- C15 lanthanum dialuminide: r2SCAN cell volume per atom 22.3 A^3/atom
- Nb9Ge8 in P312: a learned potential, on a structure that the potential relaxed and DFT didn't MLIP-relaxed volume (no DFT relaxation) 16.95 A^3/atom, MLIP formation energy (MLIP-relaxed structure, no DFT relaxation) -0.367 eV/atom, ML-potential decomposition energy (negative if stable, structure relaxed by the potential and not by DFT) 141 meV atom⁻¹
- rhombohedral Sc2Po3 (0001) in No. 166: r²SCAN+rVV10 ionization energy 4.98 eV
- BiBr3 in C2/m: r²SCAN+rVV10 magnetization M 0.00 μB per atom
- AuTh2N2H in R3m, (0001) surface: r²SCAN+rVV10 E_surf 0.40 J m⁻²
- tetragonal CaYOF3 in No. 129: r²SCAN+rVV10 magnetization M 0.00 μB per atom
- WSe2: monolayer WSe2 with 2 O added and 1 Se removed, structure 94c1af: r2SCAN ΔE vs. initial structure 0.28 eV
- hexagonal strontium silver arsenide SrAgAs (10-11) in No. 194: r²SCAN+rVV10 E_surf 0.97 J m⁻²
- trigonal ZrTeSe in No. 156: optB86b-vdW layer exfoliation energy 24.7 meV/Å^2
- trigonal zirconium copper phosphide ZrCu2P2 in No. 164: r2SCAN cell volume per atom 15.4 A^3/atom
- phosphorus in silicon (001) strained by +2% and exposed to arsenic at Δμ = −0.33 eV: LDA surface energy (E_surf) 0.819 J m⁻², chemical potential Δμ at clearing -0.902 eV, average surface stress τ_avg 1.97 N/m, distance from a phase boundary 0.53 eV
- MnO on MgO-covered Ag(100): r²SCAN Φ 2.95 eV, ΔE_ordering 28.0 meV, stress–thickness product σf·tf -0.993 N/m, work of separation (WoS) 0.650 J m⁻²